DFT results

At the PET-OMAD-S+D3(BJ) (machine-learned potential) level, In3Sc5N8 (P3m1) shows a shear modulus (VRH average) of 65.67 GPa, an E_VRH of 173.4 GPa, a single-crystal elastic constant C11 of 229.2 GPa, a single-crystal elastic constant C12 of 160.9 GPa, a single-crystal elastic constant C13 of 95.46 GPa and a single-crystal elastic constant C33 of 284.8 GPa.

At the GGA-PBEsol level, RuCd2Al (Pm, No. 6) shows a density of states within about 0.2 eV of the Fermi energy of 0.698 states/eV per atom.

According to GGA-PBEsol, ScGa2AlSe6 (R3, No. 146) (remark: without LO-TO splitting) has a highest phonon wavenumber at q = 0 (without LO–TO splitting) of 277 cm-1.

According to GGA-PBE, V2C (Fd-3m, No. 227) (remark: doubtful: it includes the strain energy of another functional's geometry) has a ΔH_f of -0.4 eV atom⁻¹. Experiment gives V2C (phase not stated) a formation enthalpy of -147.4 kJ/mol.

According to HSE06@PBE, AlB5N6 (P-62m, No. 189) has a calculated electronic band gap of 5.2 eV.

At the GGA-PBEsol level, Hf2Zr3TiN6 (Cm, No. 8) shows a volume of 11 Å³ per atom.

At the PET-MAD-S 1.6 (machine-learned potential) level, InAlO3 (P63/mmc) (+0.5% biaxial strain in the (0001) plane) shows a strain energy of 0.589 meV/atom and a mean in-plane normal stress in the tension-positive convention of 1.720 GPa.

At the MACE-MPA-0 (machine-learned potential) level, LiAg3I4 (C2/m) shows a lowest zone-center optical phonon frequency (negative if imaginary) of 16.90 cm-1.

According to MACE-MPA-0 (machine-learned potential), K2La2Sb2O (Imm2, No. 44) has a volume of 30 Å³ per atom.

According to DFT-LDA, Si5Ge2Sn3 (Cm, No. 8) (+3% biaxial strain in the (001) plane) has a strain energy of 16.66 meV/atom and a mean in-plane normal stress in the tension-positive convention of 3.666 GPa.

According to DFT-LDA, In2TeSe (P6_3mc, No. 186) (remark: doubtful: the gap is so narrow that the bands may be crossed or inverted) has a calculated minimum direct band gap of 0.044 eV.

According to r²SCAN, Sc2InGaO6 (R3, No. 146) (-1.5% uniaxial strain along [1-100]) has a calculated minimum direct band gap of 3.990 eV.

According to GGA-PBEsol, CuAgI2 (P-4m2, No. 115) has a length of lattice vector a of 4.329 Å, a length of lattice vector c of 6.331 Å, a mass density of 5.951 g/cm3 and an average distance from each atom to its closest neighbor of 2.637 Å.

At the GGA-PBEsol level, Heusler VMn2Al (remark: doubtful) shows a density of states within about 0.2 eV of the Fermi energy of 0.720 states/eV per atom, a ⟨v_F⟩ of 2.239 10⁵ m/s, a spin polarization near the Fermi level of -90.74 %, a shear modulus (VRH average) of 109.1 GPa, an E_VRH of 278.4 GPa and a single-crystal elastic constant C11 of 318.0 GPa.

According to r²SCAN, Pd2GeSi2 (I4/mmm) (on the lattice of Ni2GeSi2) has a density of states within about 0.2 eV of the Fermi energy of 0.230 states/eV per atom.

At the r²SCAN level, NaGaSeTe (P4mm, No. 99) shows a length of lattice vector a of 3.456 Å, a length of lattice vector c of 8.244 Å, a mass density of 5.046 g/cm3 and an average distance from each atom to its closest neighbor of 2.991 Å.